Rh in Fm-3m | PBE+SOC | average DOS within approximately ±0.2 eV of the Fermi level 1.404 states/eV per atom | average Fermi velocity 5.614 10⁵ m/s
ZrTa3WC5 in Cm | DFT-PBEsol | cell volume per atom 11.1 Å^3/atom
GeBi4Te7 in P-3m1 | r²SCAN+rVV10 | formation energy -0.22 eV atom⁻¹; vs measured: formation enthalpy = -191 kJ/mol
ordered In$_{0.5}$Ga$_{0.5}$N in P3m1 | LAK | cell volume per atom 14.0 Å^3/atom